{"formula": "MoSeTe", "sg": "P63mc, #186", "case": "sheet, 3L", "xc": "rev-vdW-DF2", "mean distance to the nearest neighbour [Å]": 2.612, "height between the outermost atoms [Å]": 17.13, "mean spacing of the layers [Å]": 6.817}
{"formula": "K2TiF6(10-10)", "sg": "P-3m1, #164", "case": "9.9 Å slab", "xc": "r2SCAN meta-GGA", "mean distance to the nearest neighbour [Å]": 2.058, "distance between the film's outermost nuclei [Å]": 8.045, "shortest distance between two atoms [Å]": 1.850}
{"formula": "GaAl2As2P(010)", "sg": "Cm, #8", "case": "6.0 Å slab", "xc": "DFT (PBE)", "mean distance to the nearest neighbour [Å]": 2.402, "distance between the film's outermost nuclei [Å]": 4.527, "shortest distance between two atoms [Å]": 2.341}
{"formula": "NbWMo(010)", "sg": "Fmm2, #42", "case": "6.8 Å slab", "xc": "DFT (PBEsol)", "mean distance to the nearest neighbour [Å]": 2.709, "distance between the film's outermost nuclei [Å]": 4.593, "shortest distance between two atoms [Å]": 2.672}
{"formula": "Nb2WMo2(010)", "sg": "Fmm2, #42", "case": "6.8 Å slab", "xc": "DFT (PBE)", "mean distance to the nearest neighbour [Å]": 2.730, "distance between the film's outermost nuclei [Å]": 4.632, "shortest distance between two atoms [Å]": 2.683}
{"formula": "TaPbSe2(11-20)", "sg": "P-6m2, #187", "case": "5.1 Å slab", "xc": "DFT-LDA", "mean distance to the nearest neighbour [Å]": 2.619, "distance between the film's outermost nuclei [Å]": 3.758, "shortest distance between two atoms [Å]": 2.468}
{"formula": "AuAg(11-20)", "sg": "P-6m2, #187", "case": "8.6 Å slab", "xc": "DFT (PBEsol)", "mean distance to the nearest neighbour [Å]": 2.772, "distance between the film's outermost nuclei [Å]": 7.077, "shortest distance between two atoms [Å]": 2.717}
{"formula": "InGaSSe", "sg": "P3m1, #156", "case": "sheet, 4L", "xc": "PBE+D3(BJ)", "mean distance to the nearest neighbour [Å]": 2.510, "height between the outermost atoms [Å]": 29.17, "mean spacing of the layers [Å]": 8.083}